tetragonal Ba₂CoNiSe₄ (P4mm) by DFT (PBE) → mean atomic volume 25 A^3/atom
tetragonal BaSr₃Al₂Nb₂O₁₂ (I4mm) by r2SCAN meta-GGA → lattice constant a 5.590 Å, c-axis lattice parameter 15.68 Å, mass per unit volume 5.639 g/cm³, average distance from each atom to its closest neighbor 2.094 Å
TaC (F-43m), +2.25% shear strain between [001] and [110] by DFT (PBE) → near-Fermi-level density of states (DOS, window half-width ≈ 0.2 eV) 0.369 states/eV per atom, average vF 6.780 10⁵ m/s, strain energy 1.931 meV per atom, shear stress 1.911 GPa
InNbS3, sheet, +0.75% biaxial strain in its plane by DFT-LDA → strain energy 0.694 meV per atom, average in-plane stress (tensile positive) 0.825 N/m
orthorhombic MgFeCr₄O₈ (Imm2), uniaxial strain ε = +1.5% along [100] by DFT (PBE) → net spin moment 0.3 μ_B/atom
Pb2HfTiO6 (P4mm) by DFT (PBEsol) → directionally averaged hole effective mass (harmonic mean) 0.520 m0, ΔE relative to P4/mmm -37.84 meV per atom
orthorhombic W₂Ta₃ (Fmmm), uniaxial strain ε = -3% along [100] by r2SCAN+D3(BJ) → near-Fermi-level density of states (DOS, window half-width ≈ 0.2 eV) 0.823 states/eV per atom
trigonal Cu₂InGaO₄ (P-3m1), uniaxial strain ε = +2.4% along [1-100] by r2SCAN meta-GGA (remark: doubtful) → directionally averaged hole effective mass (harmonic mean) 2.801 m0
trigonal Zn₂SeTe (P3m1), external pressure of 6 GPa by PW91 (remark: without LO-TO splitting) → top zone-centre optical mode 246 cm⁻¹
hexagonal CoPtAl₆ (P-6m2) by PET-OMat-S (machine-learned potential) → E_form -0.5 eV per atom
wurtzite GaSb (P63mc), at 3 GPa by DFT (PBEsol) → mean atomic volume 27 A^3/atom
KFeSe2 (C2/c), -1% biaxial strain in the (001) plane by r2SCAN meta-GGA → longest Se–neighbour distance in the first coordination sphere 2.364 Å, strain perpendicular to the (001) plane 0.331 %
trigonal HfZrBr₃Cl₃ (P31m), external pressure of 2 GPa by DFT-LDA → mean atomic volume 24 A^3/atom
ThP2C (R-3m), on the lattice of ThB2C by DFT (PBEsol) → near-Fermi-level density of states (DOS, window half-width ≈ 0.4 eV) 0.376 states/eV per atom
monoclinic MgZn₇O₈ (Cm), uniaxial strain ε = +2% along [100] by DFT (PBEsol) → me* 0.16 m0
cubic TiCo₂Hg (Fm-3m) by PET-OMat-S (machine-learned potential) → mean atomic volume 14 A^3/atom